According to DFT-r2SCAN, La3AuO6 (P2/m) (at 600 K) has a volumetric heat capacity at constant volume of 2.54 MJ/(m³ K).